## cyclo[CH2CH2CH2CH2CH] adsorbed on Mo(111)
rev-vdW-DF2 results
Bader charge on the adsorbate (net): -0.50 e
work-function difference between the surface with and without the adsorbate, one adsorbate per 1.2 nm²: -0.53 eV
highest-frequency harmonic mode of the adsorbate: 2998 cm-1

## ZrCp(NMe2)3 adsorbed on amorphous Al2O3 with 7.2 OH per nm², intact molecule, surface coverage 0.45 nm^-2
r2SCAN+rVV10 results
remark: one small patch, and a learned potential made the glass; the surface is metastable, as it has a lower form; at best metastable, as a reacted form is lower in r2SCAN+rVV10; a bond of the surface opens
Bader charge on the adsorbate (net, positive for electron loss): 0.06 e
adsorption-induced vacuum level shift: -0.66 eV

## Si(nPr)(OMe)3 adsorbed on amorphous SiO2 with 2.1 OSiMe3 and 2.1 OH per nm², intact molecule, surface coverage 0.69 nm^-2
r2SCAN+rVV10 results
remark: one small patch, and a learned potential made the glass; the surface is metastable, as it has a lower form
Bader charge on the adsorbate (net, positive for electron loss): 0.02 e
adsorption-induced vacuum level shift: -0.27 eV

## HF/diamond(111) with 1 ML of H atop the surface C atoms, intact molecule, surface coverage 1.14 nm^-2
r2SCAN+rVV10 results
Bader charge on the adsorbate (net, positive for electron loss): -0.03 e
adsorption-induced vacuum level shift: 0.75 eV

## SiH3SiH2SiH2 adsorbed on the TiSi2 (131) facet terminated by silicon and titanium (C54 structure, a axis shortest, c axis longest)
rev-vdW-DF2 results
remark: a bond is so stretched that an adsorbate may be little more than its pieces
Bader charge on the adsorbate (net): -0.82 e
work-function difference between the surface with and without the adsorbate, one adsorbate per 1.11 nm²: 0.13 eV
highest-frequency harmonic mode of the adsorbate: 2149 cm-1

## CH3CHCHC on Ru(10-11)
rev-vdW-DF2 results
Bader charge on the adsorbate (net): -0.60 e
work-function difference between the surface with and without the adsorbate, one adsorbate per 0.93 nm²: -0.58 eV
highest-frequency harmonic mode of the adsorbate: 3019 cm-1

## atomic H adsorbed on Co/Si-terminated CoSi2(110)
rev-vdW-DF2 results
Bader charge on the adsorbate (net): -0.48 e
work-function difference between the surface with and without the adsorbate, one adsorbate per 1.21 nm²: -0.03 eV
highest-frequency harmonic mode of the adsorbate: 1382 cm-1

## CH2C(O)CHC(O)O on Cu(111)
rev-vdW-DF2 results
Bader charge on the adsorbate (net): -1.46 e
work-function difference between the surface with and without the adsorbate, one adsorbate per 0.9 nm²: 0.16 eV
highest-frequency harmonic mode of the adsorbate: 3130 cm-1

## N2H4 adsorbed on Rh(111) precovered with 4.0 Cl per nm², 1.01 nm² cell
rev-vdW-DF2 results
Bader charge on the adsorbate (net): 0.31 e
work-function difference between the surface with and without the adsorbate: -0.98 eV
highest-frequency harmonic mode of the adsorbate: 3378 cm-1

## CH3CH2CH2C adsorbed on Ir(211)
rev-vdW-DF2 results
Bader charge on the adsorbate (net): -0.22 e
work-function difference between the surface with and without the adsorbate, one adsorbate per 1.09 nm²: -0.70 eV
highest-frequency harmonic mode of the adsorbate: 3019 cm-1

## TaCl5 adsorbed on Si(100)-(2×1), with one Cl on each dimer atom, coverage 0.85 per nm², intact
r2SCAN+rVV10 results
Bader charge on the adsorbate (net, positive for electron loss): -0.01 e
adsorption-induced vacuum level shift: -0.03 eV

## CH3C(CH)(CH3)NH2 adsorbed on Ni(111)
rev-vdW-DF2 results
Bader charge on the adsorbate (net): -0.26 e
work-function difference between the surface with and without the adsorbate, one adsorbate per 0.85 nm²: -1.41 eV
highest-frequency harmonic mode of the adsorbate: 3400 cm-1

## adsorption system of AsH3 on hydroxylated TiO2(001) (anatase), 4.7 terminal OH nm^-2, intact molecule, surface coverage 0.78 nm^-2
r2SCAN+rVV10 results
remark: the real surface's reconstruction is left out
Bader charge on the adsorbate (net, positive for electron loss): 0.06 e
adsorption-induced vacuum level shift: -0.18 eV

## tBuCOOH adsorbed on TiN(111), with a full layer of O in the places of the next N, intact molecule, surface coverage 1.08 nm^-2
r2SCAN+rVV10 results
remark: an idealized termination; at best metastable, as a reacted form is lower in r2SCAN+rVV10; a bond of the surface opens
Bader charge on the adsorbate (net, positive for electron loss): 0.10 e
ΔΦ_ads: -2.22 eV

## CH3C(CH)(CH3)N bound to the silicon-terminated (10-11) face of hexagonal-phase MoSi2
rev-vdW-DF2 results
Bader charge on the adsorbate (net): -2.61 e
work-function difference between the surface with and without the adsorbate, one adsorbate per 1.07 nm²: -0.58 eV
highest-frequency harmonic mode of the adsorbate: 3017 cm-1

## Mo(C6H6)2 on bare θ-TaN(0001) with an Ta outermost layer, intact molecule, surface coverage 1.12 nm^-2
r2SCAN+rVV10 results
remark: partly dissociated, with a bond stretched by over 18%; the surface is metastable, as it has a lower form
Bader charge on the adsorbate (net, positive for electron loss): -2.16 e
ΔΦ_ads: -2.25 eV

## Sn(NMe2)4 adsorbed on bare NiSi(010), in the setting Pnma, whose b is the shortest axis, intact molecule, surface coverage 0.44 nm^-2
r2SCAN+rVV10 results
remark: the thin slab distorts; the surface is metastable, as it has a lower form; at best metastable, as a reacted form is lower in r2SCAN+rVV10
Bader charge on the adsorbate (net, positive for electron loss): -0.28 e
ΔΦ_ads: -0.39 eV

## tricarbonyl(1,3-cyclohexadiene)ruthenium adsorbed on bare Cu2O(111), intact molecule, surface coverage 0.81 nm^-2
r2SCAN+rVV10 results
remark: a bond of the surface opens
Bader charge on the adsorbate (net, positive for electron loss): 0.20 e
adsorption-induced vacuum level shift: -0.79 eV

## HexSH adsorbed on amorphous Si2N2O with 1.7 NH2, 3.4 OH and 3.4 NH per nm², intact molecule, surface coverage 0.85 nm^-2
r2SCAN+rVV10 results
remark: one small patch, and a learned potential made the glass; the surface is metastable, as it has a lower form
Bader charge on the adsorbate (net, positive for electron loss): 0.02 e
adsorption-induced vacuum level shift: -0.11 eV

## atomic F adsorbed on fluorinated monoclinic ZrO2(001), with 7.5 bridging F per nm², 0.93/nm² coverage
r2SCAN+rVV10 results
Bader charge on the adsorbate (net, positive for electron loss): -0.66 e
adsorption-induced vacuum level shift: 0.38 eV
magnitude of the net Hirshfeld spin moment on the adsorbate: 0.06 Bohr magnetons

## β-phase Si3N4(0001) with 6.0 OH and 6.0 NH per square nanometre and SF6 adsorbed on it, intact molecule, surface coverage 0.67 nm^-2
r2SCAN+rVV10 results
remark: the surface is metastable, as it has a lower form
Bader charge on the adsorbate (net, positive for electron loss): -0.02 e
adsorption-induced vacuum level shift: -0.11 eV

## BF adsorbed on W(110)
rev-vdW-DF2 results
Bader charge on the adsorbate (net): -0.54 e
work-function difference between the surface with and without the adsorbate, one adsorbate per 1.14 nm²: 0.27 eV
highest-frequency harmonic mode of the adsorbate: 1184 cm-1

## SiH3(NMe2) adsorbed on bare NiAl(110), coverage 1.08 per nm², intact
r2SCAN+rVV10 results
Bader charge on the adsorbate (net, positive for electron loss): -0.39 e
ΔΦ_ads: -1.13 eV

## H2S adsorbed on zinc-blende ZnS(110), with one H2S for each top Zn, a third of them split into SH and H, intact molecule, surface coverage 0.82 nm^-2
r2SCAN+rVV10 results
Bader charge on the adsorbate (net, positive for electron loss): -0.01 e
adsorption-induced vacuum level shift: 0.10 eV